First-principles data

BCl₃_ads on molybdenum (111) was studied in detailed balance with unit sticking on r2SCAN+rVV10//rev-vdW-DF2 (remark: the same calculation in rev-vdW-DF2 missed its lab check on binding energies), where its log₁₀ of the desorption rate coefficient in s⁻¹ at 200 °C equals -14.1, its log₁₀ of the desorption rate coefficient in s⁻¹ at 300 °C equals -8.9 and its log₁₀ of the desorption rate coefficient in s⁻¹ at 400 °C equals -5.2.